Calculated properties

We ran SevenNet-l3i5+D3(BJ) (machine-learned potential) on WSTe [P3̄m1] (P-3m1 order with 15% unlike pairs) and found that its energy measured from that of the P3̄m1 ordering with an unlike-pair fraction of 10% is -14.34 meV atom⁻¹.